Simulation summary

We ran anisotropic Eliashberg theory in PBEsol on LuRh2Y in Fm-3m, #225 and found that its superconducting temperature by anisotropic Eliashberg theory is 0.0 K.
We ran anisotropic Eliashberg theory in PBEsol on La6InGa in P4/mmm and found that its superconducting temperature by anisotropic Eliashberg theory is 11.3 K.
When KNa2 in P6_3/mmc, #194 is calculated with anisotropic Eliashberg theory in PBEsol, the superconducting temperature by anisotropic Eliashberg theory is 0.0 K.
When CoP2W in P6_3/mmc, #194 is calculated with anisotropic Eliashberg theory in PBEsol, the superconducting temperature by anisotropic Eliashberg theory is 0.9 K.
We ran anisotropic Eliashberg theory in PBEsol on PbTh in Fm-3m, #225 and found that its superconducting temperature by anisotropic Eliashberg theory is 0.0 K.
When H3PtSr in I4/mcm, #140 is calculated with anisotropic Eliashberg theory in PBEsol, the superconducting temperature by anisotropic Eliashberg theory is 1.1 K.
When ThBe2Si2 in I4/mmm is calculated with anisotropic Eliashberg theory in PBEsol, the superconducting temperature by anisotropic Eliashberg theory is 2.8 K.
When Nb2Se in P4/nmm, #129 is calculated with anisotropic Eliashberg theory in PBEsol, the superconducting temperature by anisotropic Eliashberg theory is 4.0 K.